DFT results

According to r2SCAN+U, Ta2VO6 in P42/mnm has a root mean square atomic displacement (Ta, ∥ c, 298 K) of 0.061 Å, a Ta RMS displacement ⊥ c at 298 K of 0.069 Å, a root mean square atomic displacement (V, ∥ c, 298 K) of 0.060 Å, a V RMS displacement ⊥ c at 298 K of 0.062 Å, a root mean square atomic displacement (O, ∥ c, 298 K) of 0.069 Å and an O RMS displacement ⊥ c at 298 K of 0.076 Å.
According to r2SCAN+rVV10, Na3Y2ScSe6 in C2/m has an RMS atomic displacement (Sc, a axis, 298 K) of 0.090 Å, a Sc rms displacement from equilibrium along b, ⟨u_b²⟩^(1/2), at 298 K of 0.090 Å, a root mean square atomic displacement (Sc, ∥ c, 298 K) of 0.103 Å, an RMS atomic displacement (Se, a axis, 298 K) of 0.091 Å, a Se rms displacement from equilibrium along b, ⟨u_b²⟩^(1/2), at 298 K of 0.091 Å and a root mean square atomic displacement (Se, ∥ c, 298 K) of 0.095 Å.
At the DFT-r2SCAN level, Ba6Mg7H26 in Immm shows an RMS atomic displacement (Ba, a axis, 298 K) of 0.100 Å, a Ba rms displacement from equilibrium along b, ⟨u_b²⟩^(1/2), at 298 K of 0.102 Å, a root mean square atomic displacement (Ba, ∥ c, 298 K) of 0.107 Å, an RMS atomic displacement (Mg, a axis, 298 K) of 0.093 Å, a Mg rms displacement from equilibrium along b, ⟨u_b²⟩^(1/2), at 298 K of 0.101 Å and a root mean square atomic displacement (Mg, ∥ c, 298 K) of 0.110 Å.
According to DFT-r2SCAN, La2Be2GeO7 in P-421m has a root mean square atomic displacement (La, ∥ c, 298 K) of 0.070 Å, a La RMS displacement ⊥ c at 298 K of 0.063 Å, a root mean square atomic displacement (Be, ∥ c, 298 K) of 0.070 Å, a Be RMS displacement ⊥ c at 298 K of 0.078 Å, a root mean square atomic displacement (Ge, ∥ c, 298 K) of 0.061 Å and a Ge RMS displacement ⊥ c at 298 K of 0.057 Å.
According to r2SCAN+U, Co3O2F4 in P21/c has an RMS atomic displacement (F, a axis, 298 K) of 0.095 Å, a F rms displacement from equilibrium along b, ⟨u_b²⟩^(1/2), at 298 K of 0.098 Å and a root mean square atomic displacement (F, ∥ c, 298 K) of 0.086 Å.
According to DFT-r2SCAN, SrHfGeO5 in C2/c has an RMS atomic displacement (Ge, a axis, 298 K) of 0.064 Å, a Ge rms displacement from equilibrium along b, ⟨u_b²⟩^(1/2), at 298 K of 0.061 Å, a root mean square atomic displacement (Ge, ∥ c, 298 K) of 0.072 Å, an RMS atomic displacement (O, a axis, 298 K) of 0.095 Å, an O rms displacement from equilibrium along b, ⟨u_b²⟩^(1/2), at 298 K of 0.082 Å and a root mean square atomic displacement (O, ∥ c, 298 K) of 0.096 Å.
According to r2SCAN+rVV10, KPrSiS4 in P21 has an RMS atomic displacement (K, a axis, 298 K) of 0.173 Å, a K rms displacement from equilibrium along b, ⟨u_b²⟩^(1/2), at 298 K of 0.171 Å, a root mean square atomic displacement (K, ∥ c, 298 K) of 0.127 Å, an RMS atomic displacement (Pr, a axis, 298 K) of 0.100 Å, a Pr rms displacement from equilibrium along b, ⟨u_b²⟩^(1/2), at 298 K of 0.116 Å and a root mean square atomic displacement (Pr, ∥ c, 298 K) of 0.108 Å.
At the r2SCAN+rVV10 level, BaCuAsS4 in I-4 shows a root mean square atomic displacement (Ba, ∥ c, 298 K) of 0.154 Å, a Ba RMS displacement ⊥ c at 298 K of 0.121 Å, a root mean square atomic displacement (Cu, ∥ c, 298 K) of 0.149 Å, a Cu RMS displacement ⊥ c at 298 K of 0.132 Å, a root mean square atomic displacement (As, ∥ c, 298 K) of 0.125 Å and an As RMS displacement ⊥ c at 298 K of 0.111 Å.
At the DFT-r2SCAN level, Ti5Si4 in P41212 shows a root mean square atomic displacement (Ti, ∥ c, 298 K) of 0.064 Å, a Ti RMS displacement ⊥ c at 298 K of 0.063 Å, a root mean square atomic displacement (Si, ∥ c, 298 K) of 0.065 Å and a Si RMS displacement ⊥ c at 298 K of 0.067 Å.
At the r2SCAN+U level, NaCoF3 in Pnma shows an RMS atomic displacement (F, a axis, 298 K) of 0.112 Å, a F rms displacement from equilibrium along b, ⟨u_b²⟩^(1/2), at 298 K of 0.120 Å and a root mean square atomic displacement (F, ∥ c, 298 K) of 0.114 Å.
According to DFT-r2SCAN, CaInAlS4 in Cmcm has an RMS atomic displacement (Ca, a axis, 298 K) of 0.120 Å, a Ca rms displacement from equilibrium along b, ⟨u_b²⟩^(1/2), at 298 K of 0.110 Å, a root mean square atomic displacement (Ca, ∥ c, 298 K) of 0.105 Å, an RMS atomic displacement (In, a axis, 298 K) of 0.134 Å, an In rms displacement from equilibrium along b, ⟨u_b²⟩^(1/2), at 298 K of 0.101 Å and a root mean square atomic displacement (In, ∥ c, 298 K) of 0.112 Å.
According to DFT-r2SCAN, KZn4AsP2 in R-3m has a root mean square atomic displacement (P, ∥ c, 298 K) of 0.126 Å and a P RMS displacement ⊥ c at 298 K of 0.093 Å.